{"compound": "monoclinic Pt₄Ni₄Ge₃Si₅", "space_group": "Pm", "method": "DFT-PBE", "mean density of states in a window of roughly ±0.4 eV centred on EF [states/eV per atom]": 0.290}
{"compound": "Fe3S4", "space_group": "Fd-3m", "method": "r2SCAN+rVV10", "mean density of states in a window of roughly ±0.4 eV centred on EF [states/eV per atom]": 0.624, "spin polarization around the Fermi energy [%]": -9.45, "highest spin magnetic moment among all atomic sites [μB]": 2.351}
{"compound": "SnSi11", "space_group": "C222", "method": "DFT-PBEsol", "mean density of states in a window of roughly ±0.4 eV centred on EF [states/eV per atom]": 0.365}
{"compound": "rhombohedral Si₇C₃Ge₄", "space_group": "R3m", "method": "GFN1-xTB (tight binding)", "mean density of states in a window of roughly ±0.4 eV centred on EF [states/eV per atom]": 0.095}
{"compound": "hexagonal ZrCo₆Ge₃Si₃", "space_group": "P6̄m2", "system": "biaxially strained by +2.4% in the (0001) plane", "method": "DFT-PBEsol", "remark": "doubtful: the average over energy may be far from the value at the Fermi level itself, and can even change the other way", "mean density of states in a window of roughly ±0.4 eV centred on EF [states/eV per atom]": 0.701}
{"compound": "AlB2P3", "space_group": "P-6m2", "method": "PBE+D3(BJ)", "mean density of states in a window of roughly ±0.4 eV centred on EF [states/eV per atom]": 0.241}
{"compound": "TiV2NbO8", "space_group": "Cmm2", "method": "DFT-PBE", "mean density of states in a window of roughly ±0.4 eV centred on EF [states/eV per atom]": 0.360, "spin polarization around the Fermi energy [%]": 90.94, "highest spin magnetic moment among all atomic sites [μB]": 1.391}
{"compound": "hexagonal TiMo₂ReSe₈", "space_group": "P6̄m2", "method": "DFT-r2SCAN", "remark": "doubtful", "mean density of states in a window of roughly ±0.4 eV centred on EF [states/eV per atom]": 0.292}
{"compound": "hexagonal AuGaTe₂", "space_group": "P6̄m2", "method": "DFT-r2SCAN", "mean density of states in a window of roughly ±0.4 eV centred on EF [states/eV per atom]": 0.460}
{"compound": "MoSiC2", "space_group": "Amm2", "system": "Pm order with 67% unlike pairs", "method": "DFT-r2SCAN", "mean density of states in a window of roughly ±0.4 eV centred on EF [states/eV per atom]": 0.636, "energy difference ΔE with respect to the R3m ordered configuration [meV atom⁻¹]": 145.9}
{"compound": "TaNbMo2Al12", "space_group": "Pmmm", "system": "-3.6% uniaxial strain along [100]", "method": "vdW-DF", "mean density of states in a window of roughly ±0.4 eV centred on EF [states/eV per atom]": 0.331}
{"compound": "LiV2O4", "space_group": "Fd-3m", "system": "-1.5% uniaxial strain along [001]", "method": "DFT (LDA)", "mean density of states in a window of roughly ±0.4 eV centred on EF [states/eV per atom]": 0.673, "spin polarization around the Fermi energy [%]": 54.67, "highest spin magnetic moment among all atomic sites [μB]": 0.975}